Ru(CH2CHCH2)2* + O* -> Ru(CH2CHCH2)(CH2CCH2)* + OH* on Ru (0001) / harmonic transition-state theory on optB88-vdW//rev-vdW-DF2 (remark: the same calculation in rev-vdW-DF2 missed its lab check on barriers; the barrier may be far too high, as the path may not begin at the reactant's lowest pose) / log10 of the forward rate constant in site⁻¹ s⁻¹ at 200 °C and unit coverages -5.5 / log10 of the forward rate constant in site⁻¹ s⁻¹ at 300 °C and unit coverages -2.1 / log10 of the forward rate constant in site⁻¹ s⁻¹ at 400 °C and unit coverages 0.2 / log10 of the reverse rate constant in s⁻¹ at 300 °C, per site at unit coverages 0.6
the reaction CC(O)CCO* → 2 CCO* on Mo(321) / harmonic transition-state theory on optB88-vdW//rev-vdW-DF2 (remark: the same calculation in rev-vdW-DF2 missed its lab check on barriers) / log10(k_f/s⁻¹) at 200 °C 3.1 / log10(k_f/s⁻¹) at 300 °C 5.1 / log10(k_f/s⁻¹) at 400 °C 6.4 / log10 of the reverse rate constant in s⁻¹ at 300 °C, per site at unit coverages 0.2